When a H_i center in corundum (alumina) (in the q = +1 charge state) is calculated with r²SCAN, the H–Al distance (3rd nearest Al atom) is 2.30 Å and the H–Al stretching force constant for the 3rd nearest Al atom is 2.4 eV/Å². We ran GGA-PBEsol on a H_As center in aluminum arsenide (uncharged defect, hydrogen relaxed away from the ideal site, effectively an interstitial with an adjacent vacancy) and found that its H–Al distance for the 2 nearest Al atoms among the neighbors of H and of its initial site is 1.84 Å, its H–Al stretching force constant for the 2 nearest Al atoms among the neighbors of H and of its initial site is 1.6 eV/Å², its H···Al contact distance for the 3rd to 4th closest of the Al atoms adjacent to H or to its site before relaxation is 3.19 Å, its H–Al stretching force constant for the 3rd to 4th nearest Al among the neighbors of H and of its initial site is 0.1 eV/Å², its H–As distance for the 4 nearest As atoms among the neighbors of H and of its initial site is 3.25 Å and its H–As stretching force constant for the 4 nearest As atoms among the neighbors of H and of its initial site is 0.7 eV/Å².